Simulation summary

When Ba3NbO6 in P1 is calculated with DFT-HSE06, the calculated E_g^dir is 2.41 eV.